With B3LYP-D4/C-PCM with 12 explicit outer waters, we obtain for the neutral complex [Hg(NO3)2(H2O)4] in water (octahedral, singlet, ligand bound by 2 O; ligand, in any protonation state: nitrate) a ⟨r(Hg–O_lig)⟩ of 2.686 Å, an average Hg–Ow bond distance of 2.353 Å, a total number of HBs donated to the outer solvating waters of 8 and a count of accepted hydrogen bonds from outer-sphere water of 7.